Computed values

According to DD-r²SCAN, carbon substituting for lanthanum in hexagonal lanthanum oxide [#164] (total magnetization (μB): 1 for q = -4, 0 for q = -5) (remark: the same atoms are lower as another defect; an unsure charge correction; such barriers missed their lab check, and real ones can be far lower) has a classical electron capture barrier at charge -4 from the configuration coordinate diagram of 0.00 eV and an activation barrier for capture of an electron at charge -4, Marcus model of 0.00 eV.
According to LAK with a full core hole on r²SCAN geometries, an O atom (neighbours Ga at 1.91 Å (which has 4 O), In at 2.11 Å (5 O), In at 2.17 Å (6 O), Ga at 2.19 Å (5 O)) in indium gallium oxide (amorphous, 2 In per 1 Ga) (defect-free quenched configuration #1, spectral broadening 1 eV, measured ZnO peak used as the energy calibration standard) (remark: not checked against measurements; a learned potential made the glass) has a X-ray absorption cross-section σ at O K-edge peak 1 of 3 of 0.89 Mb, an O K-edge XAS intensity at the top of peak 2 of 3 (as a cross section) of 0.77 Mb and a σ_abs at the 3rd of 3 O K-edge peaks of 0.41 Mb.
According to r2SCAN, rhodium silicide (Rh2Si) [#62] (structure type Co2Si, b < a < c, shear plane (010), shear direction [001], all other σ_ij = 0) has a normal strain ε_n across the shear plane at γ = 1.4% of 0.0 %, a normal strain ε_n across the shear plane at γ = 3.5% of 0.1 %, a normal strain ε_n across the shear plane at γ = 7% of 0.5 %, a normal strain ε_n across the shear plane at γ = 10.5% of 1.0 %, a normal strain ε_n across the shear plane at γ = 12.2% of 1.1 % and a normal strain ε_n across the shear plane at γ = 14% of 1.0 %.
According to r²SCAN+rVV10//rev-vdW-DF2, the reaction Sc(acac)3* → Sc(CH3C(O)CHC(CH2)O)(acac)2* + H* on Al/Sc-terminated Al3Sc(111) precovered with 4.9 CH3 per nm² (2.03 nm² cell, acac: acetylacetonate) (remark: the same calculation in rev-vdW-DF2 missed its lab check on clean surfaces' barriers; it binds differently on the clean surface) has a transition-state destabilization relative to the clean surface, both energies referenced to the gas (positive = less stable) of 2.02 eV.